DFT results

With r²SCAN+D4, we obtain for TiTeO<sub>4</sub> (C2/c, no. 15) a V/N of 12.0 Å^3/atom. With r²SCAN+rVV10, we obtain for Bi2SeBr (R-3m) a V/N of 33.2 Å^3/atom. Calculations on KBiZr<sub>2</sub>O<sub>6</sub> (R3, no. 146) with r²SCAN yield a V/N of 14.4 Å^3/atom. With r²SCAN, we obtain for LiMg2Cd (Fm-3m) a V/N of 19.8 Å^3/atom. With r²SCAN, we obtain for tetragonal ScNbMo2Ga (P4/nmm) a V/N of 17.4 Å^3/atom. Calculations on TeI<sub>2</sub> (tellurium diiodide) (C2/m, no. 12) with r²SCAN+rVV10 yield a V/N of 39.7 Å^3/atom. Calculations on Sc<sub>2</sub>S<sub>3</sub> (scandium(III) sulfide) (I4<sub>1</sub>/amd, no. 141) (spin-restricted) with r²SCAN+rVV10 yield a V/N of 21.0 Å^3/atom. With HSE06+D3, we obtain for InSeCl (indium selenide chloride) (Pmmn, no. 59) a V/N of 24.9 Å^3/atom. Calculations on Lu2H5 (R-3m) with r²SCAN+rVV10 yield a V/N of 8.7 Å^3/atom. With LDA, we obtain for PdGaSi (F-43m, no. 216) a V/N of 16.0 Å^3/atom. Calculations on Cs<sub>2</sub>PdBr<sub>4</sub>Cl<sub>2</sub> (I4/mmm, no. 139) with r²SCAN+rVV10 yield a V/N of 31.5 Å^3/atom. With rev-vdW-DF2, we obtain for PbBiO (P2<sub>1</sub>/m, no. 11) a V/N of 28.2 Å^3/atom.